{"formula": "Bi8 Ga15 Os1 P8", "sg": "No. 5", "xc": "r²SCAN+rVV10", "density [g/cm^3]": 6.58, "signed distance to the hull of all other phases (positive above) [meV per atom]": 173, "atomisation energy per atom [eV per atom]": 3.33, "density of states at the Fermi energy [per eV per atom]": 0.18}
{"formula": "ZrTi4N6", "sg": "C2/m", "case": "temperature: 300", "xc": "Boltzmann equation in PET-MAD, on a structure that the potential relaxed and DFT didn't", "remark": "without scattering by electrons; metallic, and in good metals electrons carry most of the heat; the lattice part leaves out scattering by electrons, so may be too high", "lattice thermal conductivity κ_b at room temperature from BTE calculations with an ML potential [W m-1 K-1]": 6.76, "lattice thermal conductivity along the c axis at room temperature (BTE, MLIP) [W m-1 K-1]": 6.84}
{"formula": "Rh2 Sn1", "sg": "No. 62", "xc": "DFT (PBEsol)", "net magnetization [μ_B/atom]": 0.00}
{"formula": "Co2 Cu1 Ge2", "sg": "No. 51", "xc": "r2SCAN meta-GGA", "elongation of the equilibrium crystal shape": 1.024, "particle flatness (Wulff model)": 1.08, "area fraction of the dominant facet family in the Wulff shape [%]": 33, "mean specific surface energy of the Wulff polyhedron [J/m^2]": 1.58, "E_f of a 5 nm nanoparticle [eV per atom]": 0.097, "sphericity of the equilibrium crystal shape": 0.96}
{"formula": "As1 In1 Te2 Zn2", "sg": "No. 156", "xc": "HSE06 hybrid DFT", "calculated energy band gap [eV]": 1.19}
{"formula": "Gd3AlO", "sg": "Pm-3m", "xc": "r2SCAN meta-GGA", "cell volume per atom [Å^3/atom]": 21.9}
{"formula": "Bi1 Ca1 Rh1", "sg": "No. 62", "case": "(210) facet", "xc": "r²SCAN+rVV10", "vacuum work function [eV]": 3.67}
{"formula": "In2 Mg2 S1 Se4", "sg": "No. 164", "xc": "HSE06 hybrid DFT", "formation energy from the elements [eV per atom]": -1.00}